DFT results

compound	symmetry	system	method	ionization energy [eV]
Te2Se	C2	(100) surface, 18.0 Å slab	LDA+SOC	4.7
HfSnO4	P2_1/c	(001) surface, 10.7 Å slab	LDA	7.0